DFT-r2SCAN run on CoIr in P-6m2 finished: Co-site Vzz = -2.18 ×10²¹ V/m², η of the EFG at Co = 0.00, absolute value of eQV_zz/h at the cobalt nucleus = 22.1 MHz, highest Co NQR frequency = 4.74 MHz
DFT-r2SCAN run on Ca6PtAg5 in Cmmm finished: colour parameter L* = 85, redness (a*) = -1, b* = 17, C* value in CIELAB color space = 17
DFT-r2SCAN run on SnRhSm in No. 189 finished: colour parameter L* = 76, redness (a*) = -4, b* = 3, C* value in CIELAB color space = 5
DFT-r2SCAN run on Pt₄MnSr₂Sb₃ in No. 115, Sb-121 Moessbauer spectrometry finished: average Mössbauer isomer shift (IS) referenced to InSb = 1.78 mm/s